Computed values

## HfWSe4 [C2/m]
DFT-HSE06 results
remark: doubtful: it includes the strain energy of another functional's geometry
formation energy: -0.80 eV/atom

## TiCo4Pt [F-43m]
SCAN+rVV10 results
remark: doubtful
formation energy: -0.36 eV/atom

## GeSSnTe [Pmn2_1]
DFT (LDA) results
formation energy: -0.25 eV/atom

## Cu4PbSnTe6 [Cm]
MS2 results
remark: doubtful: it includes the strain energy of another functional's geometry
formation energy: -0.07 eV/atom

## GaAl3N2Sb2 [Cmm2]
MACE-MPA-0 (machine-learned potential) results
formation energy: -0.41 eV/atom

## Br5ClGaLuRb2 [P1]
DFT-r2SCAN results
formation energy: -1.92 eV/atom

## O9Sc4Sr3 [R-3m]
TM results
formation energy: -3.32 eV/atom

## Mg5ZrPd3Zn3 [Imm2]
PET-OMat-S (machine-learned potential) results
formation energy: -0.41 eV/atom